DFT results

crystal  system  theory  remark  C 1s BE (vs. E$_{vac}$ of the adsorbate-free surface, one-point calibration to experiment) [eV]
monoclinic HfO$_2$($\bar{1}$11) hydroxylated to 2.3 bridged and 2.3 terminal OH groups/nm²  C atom (bonded to 3 H and C; 1.9 Å above the adsorbate-free surface's top heavy atom; one of 7 alike) of intact adsorbed Hf(NEt2)4, coverage 0.57 per nm²  HSE06 ΔSCF on r2SCAN+rVV10 geometries  its lab check passed, but had no case like this; at best metastable, as a reacted form is lower  289.22